Compound & System & Theory & Remark & Result \\
\hline
H-covered Si0.5Ge0.5(001)-2×1, strained to the lattice of Si (−2.0%) & reaction Si3H8(g) + H* → SiH3* + Si2H6(g) (exchange with a surface group; the molecule's Si atom gives one of its own H atoms to the leaving group, and takes the surface's) at a surface Si atom, 2.36 nm² cell & transition-state theory on rev-vdW-DF2//r2SCAN+rVV10 & not checked against measurements; a higher saddle may lie on the way; one random arrangement of the alloy & log10(k/s⁻¹) from the adsorbed state at 800 °C 4.4; log10(k/s⁻¹) from the adsorbed state at 1000 °C 5.8 \\
hydroxylated α-Al2O3(0001) surface (15.3 bridging OH nm⁻²) & reaction O-H* + Ta(NMe2)5 → O-Ta(NMe2)4* + HNMe2 (first ligand exchange), periodic surface cell, 1.37 nm² & transition-state theory on rev-vdW-DF2//r2SCAN+rVV10 & r2SCAN+rVV10 missed its lab check on barriers & log10(k/s⁻¹) from the adsorbed state at 100 °C -3.1; log10(k/s⁻¹) from the adsorbed state at 200 °C 0.3; log10(k/s⁻¹) from the adsorbed state at 300 °C 2.6; log10(k/s⁻¹) from the adsorbed state at 400 °C 4.2 \\
otherwise uncovered silicon (001) surface with 2×1 periodicity & reaction BH* → B* + H* (decomposition of an adsorbed fragment; the group's H moves to a surface Si atom that is two bonds from its site) bridging the two atoms of one dimer (Si and Si), periodic surface cell, 2.36 nm² & transition-state theory on r2SCAN+rVV10 & this method missed its lab check on barriers & base-10 logarithm of the barrier-crossing rate constant in s⁻¹ at 400 °C 0.7; base-10 logarithm of the barrier-crossing rate constant in s⁻¹ at 600 °C 3.5; base-10 logarithm of the barrier-crossing rate constant in s⁻¹ at 800 °C 5.3; base-10 logarithm of the barrier-crossing rate constant in s⁻¹ at 1000 °C 6.5 \\
otherwise bare Si(001)-2×1 with one C atom in the nearest like top site that isn't bonded to the site & reaction GeH3* → GeH2* + H* (decomposition of an adsorbed fragment; the group's H moves to a surface Si atom that is three or more bonds from its site, and its Ge atom bonds to a surface Si atom that is bonded to its site) at the two atoms of one dimer (Si-GeH3 and Si-H), periodic surface cell, 2.36 nm² & transition-state theory on rev-vdW-DF2//r2SCAN+rVV10 & r2SCAN+rVV10 missed its lab check on barriers; a bare dimer is flat rather than buckled in some state; a higher saddle may lie on the way; a spin crossing wasn't calculated; a structure isn't fully relaxed & base-10 logarithm of the barrier-crossing rate constant in s⁻¹ at 400 °C 5.9; base-10 logarithm of the barrier-crossing rate constant in s⁻¹ at 600 °C 7.4; base-10 logarithm of the barrier-crossing rate constant in s⁻¹ at 800 °C 8.3; base-10 logarithm of the barrier-crossing rate constant in s⁻¹ at 1000 °C 8.9 \\
(0001) surface of β-Si3N4 covered by 6.0 NH2 and 6.0 NH per nm² & reaction N-H* + Si(nPr)Cl3 → N-Si(nPr)Cl2* + HCl (first ligand exchange), periodic surface cell, 1.50 nm² & transition-state theory on HSE06-D3(BJ)//r2SCAN+rVV10 & r2SCAN+rVV10 missed its lab check on barriers & log10(k/s⁻¹) from the adsorbed state at 300 °C 7.3; log10(k/s⁻¹) from the adsorbed state at 400 °C 8.0 \\
hydroxylated low-quartz SiO2(0001) with 9.7 geminal Si-OH per nm² & etch step (*O)2SiF(OH) + HF(g) + HF(g) → (*O)SiF2(OH) + *OH + HF(g) (HF breaking the Si-O back bond, with a second HF as the proton's relay), 1.44 nm^2 surface supercell & transition-state theory on r2SCAN+rVV10 & this method missed its lab check on barriers; a higher saddle may lie on the way; the saddle may be that of another motion & log10(k/s⁻¹) from the adsorbed state at 25 °C -15.4; log10(k/s⁻¹) from the adsorbed state at 250 °C -3.6; log10(k/s⁻¹) from the adsorbed state at 600 °C 2.6 \\
otherwise uncovered germanium (001) surface with 2×1 periodicity & reaction H* + H* → H2(g) (recombinative desorption) at neighbouring atoms of two dimers in one row (Ge-H and Sn-H), periodic surface cell, 2.56 nm² & transition-state theory on HSE06-D3(BJ)//r2SCAN+rVV10 & r2SCAN+rVV10 missed its lab check on barriers & base-10 logarithm of the barrier-crossing rate constant in s⁻¹ at 300 °C 2.1; base-10 logarithm of the barrier-crossing rate constant in s⁻¹ at 400 °C 3.7; base-10 logarithm of the barrier-crossing rate constant in s⁻¹ at 500 °C 5.0 \\
RuAl(110) with 4.0 Cl per nm² on its terrace & etch step *AlCl + *Cl → AlCl2(g) (the Al is an adatom, and takes Cl from the terrace), 1.00 nm² cell & transition-state theory on rev-vdW-DF2//r2SCAN+rVV10 & not checked against measurements; its electronic state is in doubt; r2SCAN+rVV10's magnetism here may be an artefact; the products lie above the transition state & log10 of the first-order rate constant k (s⁻¹) for crossing the barrier at 25 °C 7.9; log10 of the first-order rate constant k (s⁻¹) for crossing the barrier at 250 °C 10.1; log10 of the first-order rate constant k (s⁻¹) for crossing the barrier at 600 °C 11.3 \\
Ru(0001) with 6.0 Cl per nm² on its terrace & etch step *RuOCl2 + *Cl → RuOCl3(g) (the Ru is an adatom, and takes Cl from the terrace), 1.01 nm² cell & transition-state theory on RPBE//r2SCAN+rVV10 & not checked against measurements; a structure isn't fully relaxed; its electronic state is in doubt; the products lie above the transition state & log10 of the first-order rate constant k (s⁻¹) for crossing the barrier at 25 °C 10.0; log10 of the first-order rate constant k (s⁻¹) for crossing the barrier at 250 °C 11.2; log10 of the first-order rate constant k (s⁻¹) for crossing the barrier at 600 °C 11.8 \\
anatase TiO2(001) surface hydroxylated with 4.7 singly coordinated (terminal) OH per nm² & reaction O-H* + InMe3 → O-InMe2* + CH4 (first ligand exchange), periodic surface cell, 1.28 nm² & transition-state theory on ωB97M-V//r2SCAN+rVV10 & r2SCAN+rVV10 missed its lab check on barriers & log10(k/s⁻¹) from the adsorbed state at 300 °C 8.2; log10(k/s⁻¹) from the adsorbed state at 400 °C 8.9 \\
hydroxylated monoclinic HfO2(-111), with 2.3 terminal OH and 2.3 bridging OH per nm² & reaction O-H* + SiMe3Cl → O-SiMe3* + HCl (first ligand exchange), 1.31 nm² cell & transition-state theory on ωB97M-V//r2SCAN+rVV10 & r2SCAN+rVV10 missed its lab check on barriers; a lower path may exist; the saddle may be that of another motion & lg(k/s⁻¹), intermediate → TS, at 100 °C -2.0; lg(k/s⁻¹), intermediate → TS, at 200 °C 1.2; lg(k/s⁻¹), intermediate → TS, at 300 °C 3.3; lg(k/s⁻¹), intermediate → TS, at 400 °C 4.7 \\
uncovered Co(0001) surface & reaction MoCl4* → MoCl3* + Cl* (further dissociation; following MoCl5 → MoCl4* + Cl*; the grafted Mo is bonded to seven Co of the surface), periodic surface cell, 0.84 nm² & transition-state theory on r2SCAN+rVV10 & not checked against measurements & base-10 logarithm of the barrier-crossing rate constant in s⁻¹ at 100 °C 9.6; base-10 logarithm of the barrier-crossing rate constant in s⁻¹ at 200 °C 10.3; base-10 logarithm of the barrier-crossing rate constant in s⁻¹ at 300 °C 10.8; base-10 logarithm of the barrier-crossing rate constant in s⁻¹ at 400 °C 11.1 \\
Re(0001) + 1.0 O nm⁻² (terrace) & etch step *ReO + *O → ReO2(g) (the Re is an adatom, and takes O from the terrace), 1.05 nm^2 surface supercell & transition-state theory on r2SCAN+rVV10 & not checked against measurements; the products lie above the transition state & log10 of the first-order rate constant k (s⁻¹) for crossing the barrier at 25 °C 0.4; log10 of the first-order rate constant k (s⁻¹) for crossing the barrier at 250 °C 5.5; log10 of the first-order rate constant k (s⁻¹) for crossing the barrier at 600 °C 8.2 \\
clean Si(001)-(2×1) surface with a nearby Sn atom in the nearest equivalent top site without a bond to the reaction site & reaction GeH4(g) → GeH3* + H* (dissociative adsorption) at the two atoms of one dimer (bare Si and bare Si), periodic surface cell, 2.36 nm² & transition-state theory on r2SCAN+rVV10 & this method missed its lab check on barriers & log10(k/s⁻¹) from the adsorbed state at 800 °C 10.6; log10(k/s⁻¹) from the adsorbed state at 1000 °C 10.8 \\
bare Rh(111) & reaction TiCl4 → TiCl3* + Cl* (dissociative adsorption), 0.99 nm² cell & transition-state theory on r2SCAN+rVV10 & this method missed its lab check on barriers; r2SCAN+rVV10's magnetism here may be an artefact & log10(k/s⁻¹) from the adsorbed state at 100 °C 9.9; log10(k/s⁻¹) from the adsorbed state at 200 °C 10.4; log10(k/s⁻¹) from the adsorbed state at 300 °C 10.8; log10(k/s⁻¹) from the adsorbed state at 400 °C 11.1 \\
otherwise H-saturated Ge(110) & reaction GeH3C4H9(g) → GeH2C4H9* + H* (dissociative adsorption) at two bonded surface atoms (bare Ge and bare Ge), periodic surface cell, 1.36 nm² & transition-state theory on r2SCAN+rVV10 & this method missed its lab check on barriers & log10(k/s⁻¹) from the adsorbed state at 300 °C 6.8; log10(k/s⁻¹) from the adsorbed state at 400 °C 7.7; log10(k/s⁻¹) from the adsorbed state at 500 °C 8.3 \\
otherwise unpassivated GaN(10-10) surface & reaction NH2* → NH* + H* (decomposition of an adsorbed fragment; the group's H moves to a surface N atom that is three or more bonds from its site, and its N atom bonds to a surface Ga atom that is two bonds from its site) at two bonded surface atoms (Ga-NH2 and N-H), periodic surface cell, 1.32 nm² & transition-state theory on r2SCAN+rVV10 & this method missed its lab check on barriers & lg(k/s⁻¹), intermediate → TS, at 700 °C 5.6; lg(k/s⁻¹), intermediate → TS, at 900 °C 6.9; lg(k/s⁻¹), intermediate → TS, at 1100 °C 7.7 \\
otherwise clean Si(001)-2×1 having one As atom as dimer partner of the first atom & reaction Cl* + H* → HCl(g) (recombinative desorption) at neighbouring atoms of two dimers in one row (Si-Cl and Si-H), periodic surface cell, 2.36 nm² & transition-state theory on RPBE//r2SCAN+rVV10 & r2SCAN+rVV10 missed its lab check on barriers; the saddle may be that of another motion & base-10 logarithm of the barrier-crossing rate constant in s⁻¹ at 400 °C -5.8; base-10 logarithm of the barrier-crossing rate constant in s⁻¹ at 600 °C -1.0; base-10 logarithm of the barrier-crossing rate constant in s⁻¹ at 800 °C 2.0; base-10 logarithm of the barrier-crossing rate constant in s⁻¹ at 1000 °C 4.0 \\
amorphous InGaZnO4 with 6.9 OH per nm² & reaction O-Ta(NtBu)(NEt2)2* + H2O → O-Ta(NtBu)(NEt2)(OH)* + HNEt2 (co-reactant's ligand exchange; following O-H* + Ta(NtBu)(NEt2)3 → O-Ta(NtBu)(NEt2)2* + HNEt2; the grafted Ta is bonded to two O of the surface), 1.16 nm² cell & transition-state theory on r2SCAN+rVV10 & this method missed its lab check on barriers; a higher saddle may lie on the way; one patch of a glass that a learned potential made; the reference surface relaxed to a lower form & log10(k/s⁻¹) from the adsorbed state at 400 °C 7.0 \\
fluorinated β-Ga2O3(010) with 11.6×10¹⁴ F/cm² & ligand transfer F* + HBr → Br* + HF, which hands Br to a top Ga atom (originally bonded to 3 F and 2 O), 1.37 nm^2 surface supercell & transition-state theory on r2SCAN+rVV10 & this method missed its lab check on barriers; the barrier may be largely the molecule's release from another site; the surface is metastable, as it has a lower form & log10(k/s⁻¹) from the adsorbed state at 150 °C 11.3; log10(k/s⁻¹) from the adsorbed state at 250 °C 11.6; log10(k/s⁻¹) from the adsorbed state at 350 °C 11.8 \\
TiN(111), with a full layer of NH in the places of the next N & reaction N-H* + N-TiCl3* → (N)2TiCl2* + HCl (later ligand exchange; following N-H* + TiCl4 → N-TiCl3* + HCl; the grafted Ti is bonded to one N and two NH of the surface), periodic surface cell, 0.93 nm² & transition-state theory on rev-vdW-DF2//r2SCAN+rVV10 & r2SCAN+rVV10 missed its lab check on barriers; the products lie above the transition state & lg(k/s⁻¹), intermediate → TS, at 100 °C 6.7; lg(k/s⁻¹), intermediate → TS, at 200 °C 8.0; lg(k/s⁻¹), intermediate → TS, at 300 °C 8.8; lg(k/s⁻¹), intermediate → TS, at 400 °C 9.4 \\